First-principles data

With r²SCAN, we obtain for ordered Rb0.5K0.5NaSe (P4mm) an effective mass of electrons of 0.27 m0.
With GGA-PBEsol, we obtain for Cs2TiIBr4Cl (I4mm) (remark: doubtful) an effective mass of electrons of 2.02 m0.
Calculations on PdPtTe2O6 (P-1) with r2SCAN+rVV10 yield an effective mass of electrons of 0.85 m0.
Calculations on MgCdHgSe3 (Cm) with GGA-PBEsol yield an effective mass of electrons of 0.07 m0.
With LDA, we obtain for ordered Ba0.25Sr0.25Ca0.5O2 (C2/m) (remark: doubtful) an effective mass of electrons of 0.82 m0.
Calculations on NaLi2H3I2ClBr3 (P1) with GGA-PBEsol (remark: doubtful) yield an effective mass of electrons of 0.37 m0.
With GGA-PBEsol, we obtain for ordered Cs0.25Rb0.75Te (Pm) an effective mass of electrons of 0.77 m0.
Calculations on KPbIrH6 (P3m1) with LDA yield an effective mass of electrons of 0.69 m0.